First-principles data

formula  space group  system  functional  work function Φ [eV]  experimental value
WC-type molybdenum mononitride  P-6m2  (11-20) face, 8.5 Å film  r²SCAN  4.34  MoN (phase not stated): work function 5.33 eV (capacitor top electrode material)